DFT results

Within a model fitted to full electron-phonon transport (PBEsol, on bands fitted to HSE06's, with spin-orbit coupling), ZrS2 [P-3m1] is found to have a (S²σ)_max for holes of 7 μW/(cm K²).

Within a model fitted to full electron-phonon transport (PBEsol, on bands fitted to HSE06's), 2H-SnS2 [P-3m1] (carriers: holes) is found to have a (S²σ)_max for holes of 9 μW/(cm K²).